Computed values

* Zr₃RhSe (Cmcm): r2SCAN DOS(E_F) 0.42 per eV per atom
* BaPbP₂O₇ (Pnma): r2SCAN shifted to the HSE06 gap + SOC photon energy at which the direct absorption coefficient reaches 1 μm⁻¹ 5.64 eV, calculated onset energy in excess of the band gap E_g 0.13 eV, photon energy at which the direct absorption coefficient reaches 10 μm⁻¹ 5.72 eV, direct-transition absorption coefficient α(589 nm) 0.00 per μm, ideal solar conversion efficiency of a 0.5 micron thick PV cell without phonon-assisted absorption 0.0 %
* Ca₅Ag₂Au (I4/mcm): r2SCAN D(E_F) with spin-orbit interaction 0.64 per eV per atom
* Sr2PdCu4Sb3 (P-4m2): r2SCAN reflectivity (450 nm) 42 %, reflectivity (550 nm) 46 %, reflectivity (633 nm) 45 %, reflectivity (650 nm) 43 %
* Sr8RhAgAu2 (P2/m): r2SCAN mean Bader basin volume V_Bader of Sr 30.3 Å³, mean Bader basin volume V_Bader of Rh 62.1 Å³, mean Bader basin volume V_Bader of Ag 61.0 Å³, mean Bader basin volume V_Bader of Au 61.9 Å³
* Fe₆GaB₂ (Immm): r2SCAN Fe 3d partial density of states at the Fermi level per eV per Fe atom 0.55, Ga 4s partial density of states at the Fermi level per eV per Ga atom 0.028, Ga 4p partial density of states at the Fermi level per eV per Ga atom 0.22, B 2p partial density of states at the Fermi level per eV per B atom 0.16
* CsCe2S6 (Amm2): r2SCAN+rVV10 calculated E_gap 0.00 eV
* Ba₅Al₅Ge (P6̄m2): r2SCAN per-atom electron population of the occupied Ba(5p) states 6.0, barycentre of the filled part of the Ba 5p band referenced to the Fermi energy -14.02 eV, per-atom electron population of the occupied Al(3p) states 2.6, barycentre of the filled part of the Al 3p band referenced to the Fermi energy -2.16 eV, per-atom electron population of the occupied Ge(4s) states 1.8, barycentre of the filled part of the Ge 4s band referenced to the Fermi energy -6.98 eV
* ordered Rb₁.₅K₁.₅Bi (P3m1): r2SCAN+rVV10 electron density-of-states effective mass 0.10 m_0, N_C (300 K) 8.4e+17 per cm³, energy offset of the second conduction band from the first 1.90 eV, hole effective mass m_p* 3.4 m_0, density-of-states mass m_d* for holes 8.8 m_0, effective density of states in the valence band at 300 K 6.6e+20 per cm³
* La₂NbRh₄As₃ (P4̄m2): r2SCAN bulk modulus B 148 GPa
* MgIrBi (F4̄3m): r2SCAN avg. Bader charge (Mg) 1.59 e, avg. Bader charge (Ir) -1.80 e, avg. Bader charge (Bi) 0.21 e
* BaNi₂Sn₂O₇ (I4/mmm): r2SCAN+U ΔE_f -1.92 eV/atom
* K₃Y₂NpTe₆ (C2/m): HSE06 calculated E_gap 1.63 eV
* Bi2O2(SO4) (C2/c): r2SCAN mean Bader basin volume V_Bader of Bi 17.5 Å³, mean Bader basin volume V_Bader of S 3.4 Å³, mean Bader basin volume V_Bader of O 13.3 Å³
* Ba₆Gd₂W₃O₁₈ (R3̄m): r2SCAN magnitude of the spin contribution to the gadolinium magnetic moment in the presence of SOC 6.78 Bohr magnetons, net spin magnetisation including spin-orbit coupling 13.95 μB per formula unit
* Y₄BiTe₂Se (P2/m): r2SCAN+rVV10 per-atom electron population of the occupied Y(4d) states 2.2, per-atom electron population of the occupied Bi(6s) states 1.5, barycentre of the filled part of the Bi 6s band referenced to the Fermi energy -11.68 eV, per-atom electron population of the occupied Bi(6p) states 3.8, barycentre of the filled part of the Bi 6p band referenced to the Fermi energy -3.05 eV, per-atom electron population of the occupied Te(5s) states 1.6